First-principles data

Si2CN4 (Aea2), Mn on Si's site | r2SCAN | nearest-neighbour distance dNN of Mn (neighbour: N), charge -2: 1.99 Å | Mn displacement from the ideal lattice site, charge state -2: 0.33 Å
InAl₇N₈ (Cm), manganese interstitial, atomically ordered alloy | HSE06 | nearest-neighbour distance dNN of Mn (neighbour: N), charge +3: 1.88 Å | nearest-neighbour distance dNN of Mn (neighbour: N), charge +2: 1.95 Å | nearest-neighbour distance dNN of Mn (neighbour: N), charge 0: 1.89 Å